Calculated properties

Crystal; Symmetry; Case; Theory; Remark; Isotropic ⁴⁵Sc hyperfine coupling constant A_iso [MHz]; Axial anisotropic part b of the scandium-45 hyperfine tensor (A∥ = a + 2b) [MHz]
wurtzite GaN; P63mc; Fe on Ga's site next to Sc on Ga's site, charge +1, spin 2, about C1 symmetry, nucleus: Sc with 4 N at 2.04 to 2.13 Å, part of the defect, 3.2 Å from the atom with the most spin; HSE06; transition-metal guests' couplings missed their lab check; 2.20; 0.72